## orthorhombic Ca$_{5}$Al$_{6}$O$_{14}$ [Cmc2$_{1}$]
r2SCAN shifted to the HSE06 gap results
zero-frequency electronic refractive index: 1.67
optical dielectric constant: 2.80
refractive index at a wavelength of 589 nm: 1.69
birefringence Δn at long wavelengths: 0.002
birefringence (λ = 589 nm): 0.003
Abbe's number: 56

## sarabauite (CaSb$_{10}$O$_{10}$S$_{6}$)
DFT (r2SCAN) results
elastic modulus c$_{44}$: 18.3 GPa
elastic modulus c$_{55}$: 13.7 GPa
elastic modulus c$_{66}$: 12.2 GPa
elastic modulus c$_{15}$: 6.7 GPa
elastic modulus c$_{25}$: -1.3 GPa
elastic modulus c$_{35}$: -3.1 GPa

## monoclinic Fr$_{3}$IrF$_{6}$ [C2/m]
r2SCAN shifted to the HSE06 gap results
zero-frequency electronic refractive index: 1.62
optical dielectric constant: 2.61
refractive index at a wavelength of 589 nm: 1.63
birefringence Δn at long wavelengths: 0.001
birefringence (λ = 589 nm): 0.002
Abbe's number: 63

## NaTlRuF6 [P312]
DFT (r2SCAN) results
number of 2p electrons per fluorine atom in filled states: 5.6
normalized first moment of the occupied F 2p projected density of states about the VBM: -4.86 eV

## monoclinic CaCu$_{2}$V$_{2}$O$_{8}$ [P2$_{1}$/c]
r2SCAN+U results
V–O nearest-neighbor distance: 1.68 Å
Cu–O nearest-neighbor distance: 1.91 Å
Ca–O nearest-neighbor distance: 2.29 Å

## orthorhombic SrCo$_{2}$GaN [Cmcm]
DFT (r2SCAN) results
formation energy from the elements: -0.34 eV atom⁻¹

## rhombohedral Rb$_{6}$NpO$_{6}$ [R$\bar{3}$]
r2SCAN+U results
calculated E$_{g}$: 2.46 eV

## cubic Cu$_{6}$ZrWS$_{8}$ [F$\bar{4}$3m]
DFT (r2SCAN) results
atomic volume: 20.8 Å³ per atom